RPBE run on diffusion of the Al self-interstitial along the coincidence interface of Al3Sc(111) with Si-terminated 3C-SiC(111), periodic interface cell with 4:13 surface cells, 13.9° between the lattices, SiC strain 4.1% × 4.1% (remark: the same calculation in r2SCAN missed its lab check; an idealized interface; metastable, as the host can rebuild around the defect) finished: ΔE_seg (reference: same defect in bulk Al3Sc, negative = segregation favored) = -1.01 eV
PBEsol run on diffusion of the interstitial O along the Σ5 (310)[001] symmetric tilt grain boundary in L12 Al3Sc (remark: not checked against measurements) finished: ΔE_seg (reference: same defect in bulk Al3Sc, negative = segregation favored) = -0.85 eV
r2SCAN run on diffusion of the Al self-interstitial along the coincidence interface of Al3Sc(111) with Ta-terminated WC-type TaN(0001), periodic interface cell with 1:4 surface cells, 0° between the lattices, TaN strain -1.6% × -1.6% (remark: this method missed its lab check; an idealized interface) finished: ΔE_seg (reference: same defect in bulk Al3Sc, negative = segregation favored) = -1.05 eV
r2SCAN run on diffusion of the Sc vacancy along the coincidence interface of Al3Sc(111) with Ru(0001), domain matching at 3:13 surface unit cells, 16.1° twist, Ru carrying strains of 2.7% and 2.7% (remark: this method missed its lab check; an idealized interface) finished: ΔE_seg (reference: same defect in bulk Al3Sc, negative = segregation favored) = -0.80 eV